First-principles data

DFT (r2SCAN) gives tetragonal PtCo2Ge (I-4m2) a bulk modulus of 176 GPa.
DFT (r2SCAN) gives hexagonal BeSrSi (P6_3/mmc) a bulk modulus of 60 GPa.
DFT (r2SCAN) predicts that monoclinic Ti5ZrC3 (C2/m) has a bulk modulus of 185 GPa.
DFT (r2SCAN) gives monoclinic BeCN2 (Cc) a bulk modulus of 204 GPa.
DFT (r2SCAN) gives hexagonal GaCo3Mn2 (P6_3/mmc) a bulk modulus of 151 GPa.
r²SCAN+U predicts that NiMnTi2O6 (R3) has a bulk modulus of 182 GPa.
r²SCAN+rVV10 gives Sr2AuCdSnBi (P3m1) a bulk modulus of 47 GPa.
DFT (r2SCAN) gives tetragonal BeBaB5 (P4mm) a bulk modulus of 122 GPa.